Computed values

According to r²SCAN with HSE06 band edges, a fluorine dopant on a sulfur site in nowackiite (Cu₆Zn₃As₄S₁₂) (site 9b at 0.11 0.36 0.74) (remark: further charges may be stable) has a number of unpaired electrons (q = 0) of 1, a number of unpaired electrons (q = -1) of 0.00 and a number of unpaired electrons (q = -3) of 0.00. According to r²SCAN with HSE06 band edges, a vacant zinc site in ZnAlAsS (R3m) (remark: further charges may be stable) has a number of unpaired electrons (q = -1) of 1 and a number of unpaired electrons (q = -2) of 0.00. According to r²SCAN+rVV10 with HSE06 band edges, a vanadium dopant on a magnesium site in MgGeTe₂ (R-3m) has a number of unpaired electrons (q = +1) of 2 and a number of unpaired electrons (q = 0) of 3. At the r²SCAN with HSE06 band edges level, a fluorine dopant on an oxygen site in Bi₂Mo₃O₁₂ (P2₁/c) (site 4e at 0.38 0.21 0.43) (remark: further charges may be stable) shows a number of unpaired electrons (q = +1) of 0.00 and a number of unpaired electrons (q = 0) of 1. At the r²SCAN with HSE06 band edges level, a chlorine dopant on an oxygen site in Bi₆ZnO₇(PO₄)₂ (C2) (site 4c at 0.07 0.91 0.71) (remark: further charges may be stable) shows a number of unpaired electrons (q = +1) of 0.00 and a number of unpaired electrons (q = 0) of 1. At the r²SCAN with HSE06 band edges level, a vacant zinc site in BaZnF₄ (Cmc2₁) (remark: further charges may be stable) shows a number of unpaired electrons (q = -1) of 1 and a number of unpaired electrons (q = -2) of 0.00. According to r²SCAN with HSE06 band edges, interstitial phosphorus in zincblende GeSi (F-43m) has a number of unpaired electrons (q = +1) of 0.00, a number of unpaired electrons (q = 0) of 1 and a number of unpaired electrons (q = -1) of 0.00. At the r²SCAN with HSE06 band edges level, an indium dopant on a cadmium site in brannerite-type CdV₂O₆ (remark: further charges may be stable) shows a number of unpaired electrons (q = +1) of 0.00 and a number of unpaired electrons (q = 0) of 1. At the r²SCAN with HSE06 band edges level, a lanthanum dopant on a barium site in BaPdTeO₆ (P312) (remark: further charges may be stable) shows a number of unpaired electrons (q = +1) of 0.00 and a number of unpaired electrons (q = 0) of 1. At the r²SCAN with HSE06 band edges level, interstitial H in Na3AsS3 (P213) shows a number of unpaired electrons (q = +1) of 0.00, a number of unpaired electrons (q = 0) of 1 and a number of unpaired electrons (q = -1) of 0.00. At the r²SCAN with HSE06 band edges level, Ge on Bi's site in Bi4Ge3O12 (I-43d) shows a number of unpaired electrons (q = +1) of 0.00, a number of unpaired electrons (q = 0) of 1 and a number of unpaired electrons (q = -1) of 0.00. According to r²SCAN with HSE06 band edges, a fluorine dopant on an oxygen site in LuTaO₄ (I4₁/a) has a number of unpaired electrons (q = +1) of 0.00, a number of unpaired electrons (q = 0) of 1 and a number of unpaired electrons (q = -1) of 0.00.